Calculated properties

With DFT-LDA, we obtain for ordered Ga₀.₅Al₀.₅As₀.₂₅Sb₀.₇₅ (space group R3m, No. 160) (-2.25% uniaxial deformation along [0001]) a strain energy per atom of 4.590 meV atom⁻¹ and a uniaxial tensile stress (negative in compression) of -2.452 GPa. Calculations on ordered Sn₀.₁Ge₀.₉ (space group Imm2, No. 44) (-2% equibiaxial strain in (100)) with r2SCAN meta-GGA yield a strain energy per atom of 10.30 meV atom⁻¹ and an average in-plane stress (tensile positive) of -3.352 GPa. With Stillinger-Weber (force field), we obtain for ordered CdS₀.₂Se₀.₄Te₀.₄ (space group R3m, No. 160) (+1% uniaxial deformation along [0001]) a strain energy per atom of 0.702 meV atom⁻¹ and a uniaxial tensile stress (negative in compression) of 0.766 GPa. With DFT (PBEsol), we obtain for Cu2ZnSnS4 (space group I-4) (-3% uniaxial strain along [001], other dimensions held) a strain energy per atom of 6.150 meV atom⁻¹ and a uniaxial tensile stress (negative in compression) of -3.271 GPa. Calculations on AlAsO4 (space group P3121) (+1.6% uniaxial strain along [0001], other dimensions held) with PET-OMat-S (machine-learned potential) yield a strain energy per atom of 0.954 meV atom⁻¹ and a uniaxial tensile stress (negative in compression) of 1.275 GPa. With SevenNet-l3i5 (machine-learned potential), we obtain for Pb2FeTaO6 (space group Fm-3m) (+3% uniaxial strain along [111], other dimensions held) (remark: not the ground state) a strain energy per atom of 9.624 meV atom⁻¹ and a uniaxial tensile stress (negative in compression) of 7.308 GPa. Calculations on CrO₂Pt (space group C2/m, No. 12) (-2% equibiaxial strain in (010)) with CHGNet 0.3.0 (machine-learned potential) (remark: doubtful) yield a strain energy per atom of 7.008 meV atom⁻¹ and an average in-plane stress (tensile positive) of -5.199 GPa. With PET-OMAD-S (machine-learned potential), we obtain for ordered Ge₀.₂₅Si₀.₇₅ (space group P-6m2, No. 187) (+0.75% equibiaxial strain in (11-20)) a strain energy per atom of 1.312 meV atom⁻¹ and an average in-plane stress (tensile positive) of 1.332 GPa. Calculations on ordered Ba₀.₅Sr₀.₅RuO₃ (space group Amm2, No. 38) (+2.4% [100] uniaxial strain, lateral dimensions fixed) with SevenNet-l3i5 (machine-learned potential) yield a strain energy per atom of 4.527 meV atom⁻¹ and a uniaxial tensile stress (negative in compression) of 4.557 GPa. Calculations on a sheet of HfS2 (+3% biaxial strain in its plane) with MS2 yield a strain energy per atom of 19.90 meV atom⁻¹ and an avg. in-plane σ2D (tension > 0) of 2.712 N/m. With MACE-MPA-0 (machine-learned potential), we obtain for As₂Mg₃P₂Sb₂ (space group Cmm2, No. 35) (+1% [010] uniaxial strain, lateral dimensions fixed) a strain energy per atom of 0.551 meV atom⁻¹ and a uniaxial tensile stress (negative in compression) of 0.653 GPa. With rev-vdW-DF2, we obtain for ordered WSe₀.₅Te₁.₅ (space group P3m1, No. 156) (-1.5% uniaxial deformation along [1-100]) a strain energy per atom of 2.506 meV atom⁻¹ and a uniaxial tensile stress (negative in compression) of -2.206 GPa. Calculations on ordered In₀.₅Ga₀.₅N (space group P-4m2, No. 115) (+2% [100] uniaxial strain, lateral dimensions fixed) with DFT (PBEsol) yield a strain energy per atom of 4.261 meV atom⁻¹ and a uniaxial tensile stress (negative in compression) of 5.374 GPa. Calculations on Na9Ga4 (space group Cmcm) (+3% biaxial strain in the (001) plane, other dimensions held) with r2SCAN meta-GGA yield a strain energy per atom of 6.527 meV atom⁻¹ and an average in-plane stress (tensile positive) of 1.270 GPa. Calculations on RbCuAlN2 (space group P-4m2) (+1% biaxial strain in the (001) plane, other dimensions held) with MACE-MPA-0 (machine-learned potential) yield a strain energy per atom of 1.243 meV atom⁻¹ and an average in-plane stress (tensile positive) of 1.145 GPa. With PBE+D3(BJ), we obtain for γ-indium monoselenide (space group R3m, No. 160) (-3% uniaxial deformation along [0001]) a strain energy per atom of 2.790 meV atom⁻¹ and a uniaxial tensile stress (negative in compression) of -1.072 GPa.